Calculated properties

Task: estimate the r2SCAN+U result for monoclinic F7Tl2W in #9.
Answer: site-projected magnetic moment of W 0.47 μB

Q: What does DFT-r2SCAN give for Fe3Pd4Au in Pmma?
A: The site-projected magnetic moment of Au is 0.07 μB.